Computed values

(-111) surface of monoclinic HfO2, hydroxylated with 2.3 terminal and 2.3 bridging OH per nm², reaction O-H* + ZrBr4 → O-ZrBr3* + HBr (first ligand exchange), A_cell = 1.31 nm² | r2SCAN+rVV10 (remark: other bonds change too) | newly formed Zr–O bond distance in the final state 2.10 angstrom